Calculated properties

Ga₄AlAs₃Sb₂ (R3m) by PBEsol => formation energy -0.20 eV/atom
Hf5ScAu8 (Amm2) by PBEsol => formation energy -0.60 eV/atom
AlIn₂GaTeSeS₂ (Pm) by PET-OMAD-S+D3(BJ) (machine-learned potential) => formation energy -0.49 eV/atom
CuAgHgSiS₄ (Pc) by PET-OMat-S (machine-learned potential) => formation energy -0.36 eV/atom
Co₂Pd₃Ni₂ (R3m) by SOGGA (remark: doubtful: it includes the strain energy of another functional's geometry) => formation energy 0.09 eV/atom
SrPbGeSe₄ (Ama2) by PET-OMAD-S (machine-learned potential) => formation energy -0.86 eV/atom
CaGa₄ (I4/mmm) by PBEsol+D3(BJ) (remark: doubtful: it includes the strain energy of another functional's geometry) => formation energy -0.42 eV/atom
Zn₂In₃MnS₈ (R3̄m) by r²SCAN => formation energy -0.83 eV/atom
CoCuAl₂ (Cmme) by HSE06 => formation energy -0.28 eV/atom
Cs₂SrSn₂Se₄ (C2/m) by HSE06 => formation energy -1.18 eV/atom
CsKIn₃ (I4/mmm) by LDA+SOC => formation energy -0.20 eV/atom
Cs₂CdPb (Cmcm) by r²SCAN => formation energy -0.29 eV/atom
Mn₄Al₃Zn (I4/mmm) by RPA@PBEsol (remark: doubtful: it includes the strain energy of another functional's geometry) => formation energy -0.21 eV/atom
orthorhombic LaYO₃ by rSCAN (remark: doubtful: it includes the strain energy of another functional's geometry) => formation energy -3.84 eV/atom
MnFeCo₂As₂ (Pmc2₁) by r2SCAN+rVV10 (remark: doubtful: it includes the strain energy of another functional's geometry) => formation energy -0.22 eV/atom
La₂PAs (P4/mmm) by WC (remark: doubtful: it includes the strain energy of another functional's geometry) => formation energy -1.57 eV/atom